DFT results

Compound, Symmetry, measured, Method, Heat of formation [eV/atom]
AlBGeO₆Sr, P2₁/c, -, r2SCAN, -2.67
ordered Al₂Ge₀.₅Si₀.₅Te, I4̄, -, r²SCAN+rVV10, -0.21
Ir₄OsPtSb₆Ta₃Y₃, Pmm2, -, r2SCAN, -0.85
Lu5In5Te8Se2, R3m, -, r2SCAN, -1.13
MnO₆PdPt₂, Cmmm, -, r²SCAN+U, -1.05
CoO₈SnTa₂, P4̄2₁m, -, r²SCAN+U, -2.58
Pd2PtCdIn2, Pmc21, -, PBEsol, -0.47
ordered TcGa₀.₅Al₀.₅Ge, P4mm, -, r2SCAN, -0.36
LaRbS₂SeTl₂, P2₁/m, -, r²SCAN+rVV10, -1.40
Dy₂O₁₂Pb₃SrTa₂, P2₁, -, r2SCAN, -2.83
N₂O₅Ti₄, P1̄, -, r2SCAN, -2.75
V₂O₅ (vanadium(V) oxide), C2/m, "V2O5 (orthorhombic, Pmmn): formation enthalpy -1551 kJ/mol (298 K)", r²SCAN+rVV10, -2.49